| Crystal | Symmetry | Case | Functional | Remark | Result | experiment |
|---|---|---|---|---|---|---|
| Sr2Al3 | Fdd2 | - | r2SCAN+D3(BJ)+SOC | - | ΔEf -0.2 eV atom⁻¹ | - |
| Ba2CdTeO6 | R-3 | - | r2SCAN+D3(BJ)-ATM | doubtful | direction-averaged hole mass mh (harmonic mean) 1.477 m_e | - |
| Mn2CoSn | F-43m | -2.4% [111] uniaxial strain | GGA-PBEsol | doubtful | D(E) averaged from about 0.2 eV below to about 0.2 eV above EF 1.005 states/eV per atom; Fermi-surface average of vF 1.068 10⁵ m/s; electron spin polarization in an energy window around EF 87.84 %; max. atomic spin moment ms 2.893 μ_B; strain energy per atom 6.068 meV per atom; uniaxial normal stress (compression negative) -6.915 GPa | - |
| ZrTa2Al4 | I4/mmm | - | EAM (force field) | without LO-TO splitting | highest Γ-point phonon frequency 322 cm-1 | - |
| Pt2PdCu3 | P4/mmm | - | MACE-MPA-0 (machine-learned potential) | - | ΔEf -0.1 eV atom⁻¹ | - |
| CoCuTi2 | Imm2 | - | HSE | - | mean atomic volume 14 Å³ per atom | - |
| Y4Ag3AuTe2 | Imm2 | - | r²SCAN | - | speed of sound (longitudinal, polycrystalline) 3.203 km s⁻¹; vt (polycrystal) 0.952 km s⁻¹; Debye temperature ΘD from the average sound velocity 108.2 K | - |
| AgSbAs2 | I-42d | - | HISS | - | mean atomic volume 27 Å³ per atom | - |
| Sr2TlInBr5Cl | P1 | - | r2SCAN+SOC | - | ΔEf -1.9 eV atom⁻¹ | - |
| Mn3RuSn8 | P422 | - | MACE-MPA-0 (machine-learned potential) | - | bulk modulus 66 GPa | - |
| Sc2InAl3As6 | Pm | - | LDA | doubtful: it includes the strain energy of another functional's geometry | ΔEf -0.6 eV atom⁻¹ | - |
| ScAuGe | F-43m | -0.8% [111] uniaxial strain | GLLB-SC | - | calculated E_gap 0.2 eV | - |
| Li2MgCl4 | Cmmm | - | r²SCAN | - | unit cell dimension a 7.278 Å; length of lattice vector b 10.35 Å; cell length c 3.629 Å; ρ_calc 2.187 g/cm3; average nearest-neighbor distance 2.515 Å; average distance between Li and its 6 nearest neighbours 2.577 Å | - |
| Mg3Sc4Al | P4/mmm | - | HSE | - | D(E) averaged from about 0.2 eV below to about 0.2 eV above EF 0.585 states/eV per atom | - |
| RbVF6 | R-3m | - | r²SCAN | without LO-TO splitting | highest Γ-point phonon frequency 671 cm-1 | - |
| InCuS2 | P3m1 | - | mTASK | - | calculated min. direct gap 1.601 eV | InCuS2 (chalcopyrite, I-42d): band gap = 1.5 eV |